| crystal | space group | case | method | result |
|---|---|---|---|---|
| triclinic Sc2Ti2N3 | P-1, triclinic | point defect O_N (next to 4 Sc and 2 Ti), 1 in 15 | BEEF-vdW | N(E) within ~0.4 eV of EF 0.424 states/eV per atom |
| ZrTiTe4 | P2/m | neutral Zr-on-Ti antisite, 24-atom cell | optB88-vdW | N(E) within ~0.4 eV of EF 0.442 states/eV per atom |
| orthorhombic VMo | Pmmn, orthorhombic | point defect Ta_V (next to 8 Mo and 6 V), 25% Ta | r2SCAN+D3(BJ)-ATM+SOC | N(E) within ~0.4 eV of EF 0.801 states/eV per atom |
| tetragonal NbNi2Al | P4/mmm, tetragonal | - | DFT-HSE06 | N(E) within ~0.4 eV of EF 0.477 states/eV per atom |
| orthorhombic IrCuAl2 | Cmme, orthorhombic | point defect V_Al⁰ (14-fold site), 32-atom cell | HSEsol+SOC | N(E) within ~0.4 eV of EF 0.178 states/eV per atom |
| monoclinic Ag3TeS3 | P21/m, monoclinic | point defect P_S (site 3 of 3), 1 in 12 | DFT-HSE06 | N(E) within ~0.4 eV of EF 0.128 states/eV per atom |
| tetragonal Ru2RhNi2Al5 | P4mm, tetragonal | point defect V_Ru⁰ (8-fold site), 40-atom cell | DFT (LDA) | N(E) within ~0.4 eV of EF 0.419 states/eV per atom |
| TiRu6Si5 | C2/m | neutral Ru vacancy (next to 6 Ru, 7 Si and 1 Ti), 36-atom cell | DFT-HSE06 | N(E) within ~0.4 eV of EF 0.162 states/eV per atom |
| orthorhombic ScTi2NbC4 | Imma, orthorhombic | - | DFT-PBEsol | N(E) within ~0.4 eV of EF 0.179 states/eV per atom; largest normal-mode wavenumber at the simulation cell's Brillouin-zone center 764.3 1/cm |
| tetragonal Hf3Te2 | I4/mmm, tetragonal | - | DFT-HSE06 | N(E) within ~0.4 eV of EF 0.397 states/eV per atom |
| Co3NiCu3 | R3m | Mn substituting for Co (site 3 of 3), 8.33% Mn | DFT-r2SCAN | N(E) within ~0.4 eV of EF 0.726 states/eV per atom; spin polarisation in the vicinity of the Fermi level -58.74 %; total magnetization of the cell 25.39 Bohr magnetons; maximum site-projected spin moment 3.471 Bohr magnetons |
| hexagonal Ti3Se4 | P63/m, hexagonal | point defect Cl_Se (4-fold site), 1 in 16 | GFN1-xTB (tight binding) | N(E) within ~0.4 eV of EF 2.899 states/eV per atom |